Calculated properties

Si substituting for Ir in BaIr2 in P4332 (1 in 16) was studied in MACE-MPA-0 (machine-learned potential), where its substitutional energy equals -1.89 eV.

rhombohedral Ti2GaC in R3m was studied in r2SCAN, where its cell volume per atom equals 13.6 Å³ per atom.